DFT results

PBEsol predicts that the band of the antisymmetric C-H stretch of CH3 bonded to Si (4 modes per cell) at the reacting site after the step O-H* + SiMe3(NC4H8) → O-SiMe2(NC4H8)* + CH4 on α-cristobalite SiO$_{2}$(101) with a single-silanol density of 4.9 nm⁻² (cell area 1.6 nm²) (remark: not checked against measurements; the product may have lower forms) has an out-of-plane IR intensity per cell of 3.3 km/mol.